Within r2SCAN, Rh2O3 (dirhodium trioxide) (Pbca) is found to have a clamped-ion permittivity ε∞ computed with the r2SCAN functional of 14.44.
Within r2SCAN, Ra2SiO4 (Pnma) is found to have a clamped-ion permittivity ε∞ computed with the r2SCAN functional of 3.37.
Within r2SCAN, BiHfVO6 (P21212) is found to have a clamped-ion permittivity ε∞ computed with the r2SCAN functional of 5.24.
zinc-blende ZnS (F-43m) was studied in r2SCAN, where its clamped-ion permittivity ε∞ computed with the r2SCAN functional equals 5.43. In the lab, it shows an electronic permittivity of 5.14 (zincblende).
Within r2SCAN, InAlSe3 (Cmc21) is found to have a clamped-ion permittivity ε∞ computed with the r2SCAN functional of 6.98.
SrTa2Si4O14 (Pc) was studied in r2SCAN, where its clamped-ion permittivity ε∞ computed with the r2SCAN functional equals 3.03.
BaLa4Si3O13 (P21/m) was studied in r2SCAN, where its clamped-ion permittivity ε∞ computed with the r2SCAN functional equals 3.51.
KCd2AlTe4 (I-42m) was studied in r2SCAN, where its clamped-ion permittivity ε∞ computed with the r2SCAN functional equals 7.29.
BeAl2SiAs4 (I-4) was studied in r2SCAN, where its clamped-ion permittivity ε∞ computed with the r2SCAN functional equals 8.99.
Within r2SCAN, Pb3W2O9 (R-3m) is found to have a clamped-ion permittivity ε∞ computed with the r2SCAN functional of 6.56.
Within r2SCAN, Ti3Sn7O20 (Cmmm) is found to have a clamped-ion permittivity ε∞ computed with the r2SCAN functional of 4.80.
Within r2SCAN, BeP2 (beryllium diphosphide) (C2/c) is found to have a clamped-ion permittivity ε∞ computed with the r2SCAN functional of 9.05.
Mg2ZnF6 (Pnnm) was studied in r2SCAN, where its clamped-ion permittivity ε∞ computed with the r2SCAN functional equals 2.09.
Within r2SCAN, CaAlB3O7 (Pc) is found to have a clamped-ion permittivity ε∞ computed with the r2SCAN functional of 2.95.
NaMgBrCl2 (Pnma) was studied in r2SCAN, where its clamped-ion permittivity ε∞ computed with the r2SCAN functional equals 2.88.
Pb3Hf2S7 (Cmc21) was studied in r2SCAN, where its clamped-ion permittivity ε∞ computed with the r2SCAN functional equals 9.02.